a-InGaZnO$_{4}$ (cooling rate 3 K/ps), Zn atom (neighbours O at 1.86, 1.87 and 2.05 Å; nearest metal Ga at 2.89 Å; 2.34 Å from the defect) at an O vacancy (charge +1; the missing O was bonded to 1 In, 1 Ga and 2 Zn; nearest metals In at 1.7 Å, Ga at 2.0 Å, Zn at 2.3 Å, Zn at 2.6 Å and Ga at 3.5 Å)
functional: r2SCAN
remark: a learned potential made the glass; this form is never the stable one in HSE06
spin-up minus spin-down s-electron count in the atomic PAW sphere: -0.001 electrons
p spin population ρ$_{p}$ inside the atom's PAW sphere: 0.002 electrons
d contribution to the atomic spin moment inside the PAW sphere: 0.005 electrons